DFT results

ScCo4Sb2 [P4_2/mnm], (100) facet, slab thickness = 10.9 Å by DFT (PBEsol) => surface energy σ 1.60 J/m2
Ni2SnSb [Pmmn], Cd_Sb, 1 of 8 replaced by r2SCAN+SOC => electronic DOS in a window of about ±0.4 eV centered on the Fermi energy 0.470 states/eV per atom
VMo3, (010) film, about 9 Å thick ({110} on the underlying cubic axes), with Nb for the outermost V by r2SCAN meta-GGA => WF 4.70 eV
Ca2Pb4Te2Se3S [Pmmm] by HSE06 hybrid DFT => mean bond length at the S site for 6-fold coordination 3.006 angstrom
Ti4RuFe3 [P4/mmm], (110) surface, 10.4 Å film by HSE06 hybrid DFT => electronic DOS in a window of about ±0.2 eV centered on the Fermi energy 0.438 states/eV per atom
Mn3Ge [I4/mmm], neutral Mn_Ge, 32-atom supercell by optPBE-vdW => electronic DOS in a window of about ±0.4 eV centered on the Fermi energy 0.822 states/eV per atom, spin polarization ratio near the Fermi energy -26.53 %, total spin moment per cell 7.993 μB, maximum local spin moment 2.594 μB
SnGe5Si2 [I-4], In_Sn, 12.5% In-doped by r2SCAN+D3(BJ) => theoretical widest band gap in the vicinity of the Fermi level 0.442 eV, theoretical gap between the highest occupied and lowest unoccupied levels 0.000 eV
RuIr [P-6m2], (11-20) surface, 5.4 Å film by DFT (PBEsol) => surface energy σ 3.69 J/m2